chalcopyrite GaAlN₂ was studied in PBE, where its ΔHf equals -0.89 eV/atom.